Crystal	Symmetry	Case	Functional	Remark	ΔE_sub [eV]
TaMoS2Te2	P-6m2	Nb substituting for Ta, 1 in 4	SevenNet-l3i5 (machine-learned potential)	doubtful: it includes the strain energy of another functional's geometry	-0.34
Cu2TlTe2	I4/mmm	Mn substituting for Cu, 1 in 10	PBEsol	-	0.04
MgCu2-type W2Zr	-	Nb at the W position (Nb_W), 1 of 16 replaced	r²SCAN+rVV10	doubtful: it includes the strain energy of another functional's geometry	0.34
InAl3Sb4	P-43m	Sn at the Sb position (Sn_Sb), 1 of 16 replaced	SCAN	doubtful: it includes the strain energy of another functional's geometry	1.00
fluorite-type Ga2Pt	Fm-3m	Pb at the Pt position (Pb_Pt), 1 of 8 replaced	PBEsol	doubtful	2.24
Hf2N2IBr	-	Se substituting for Br in a sheet, 1 in 4	MACE-MPA-0 (machine-learned potential)	-	1.12
TaCuS3	Pnma	Nb at the Ta position (Nb_Ta), 1 of 8 replaced	PBEsol	-	0.07
TaYBe2Si2	P-3m1	Lu at the Y position (Lu_Y), 1 of 4 replaced	SevenNet-0 (machine-learned potential)	-	0.15
rutile NiF2	P42/mnm	Li substituting for Ni, 1 in 8	PBEsol	not the ground state; doubtful	-2.97
AlGaIn2O6	R3	Hg at the Al position (Hg_Al), 1 of 4 replaced	PBE	-	8.58
TiHf3C4	Pm-3m	Si at the C position (Si_C) (next to 4 Hf and 2 Ti), 1 of 16 replaced	PBEsol	-	2.61
GeSe2	P-3m1	Al at the Ge position (Al_Ge), 1 of 9 replaced	LDA	doubtful: it includes the strain energy of another functional's geometry	-1.30